DFT results

a-InGaZnO (In:Ga:Zn = 3:2:1) with one O atom replaced by N, O site originally coordinated by Ga (1.82 Å), Zn (1.88 Å) and In (2.14 Å)
functional: HSE
remark: a learned potential made the glass; not checked against measurements, and a related check on crystals missed; the RPA puts such levels lower in energy; one site in one model
transition level below conduction band (+1/-1): -0.03 eV

gas-phase dissociative electron attachment e⁻ + BH2(NHtBu) → BH2 + NHtBu⁻
functional: PBE0-D3(BJ)//ωB97X-D3(BJ)
remark: not checked against measurements
thermochemical threshold energy at 0 K: 5.12 eV